Simulation summary

formula & system & theory & remark & net Bader charge of the core-ionized oxygen atom, core-hole charge included [e] & Bader electron gain ΔN of the adsorbate in response to core ionization (overestimates the transferred charge) \\
\hline
OH-terminated m-ZrO$_{2}$(-111) (4.5 bridging OH nm⁻²) & O atom (in C5HF6O2; bonded to C, and to Zr of the surface; one of 2 alike) of reacted hexafluoroacetylacetone (enol) (split into C5HF6O2 (on Zr) and H (on O)), adsorbed at an areal density of 0.75/nm² & r2SCAN on r2SCAN+rVV10 geometries & other products may be lower; less sure, as electrons probably drifted into a level that the hole pulls down & -0.73 & 0.18 \\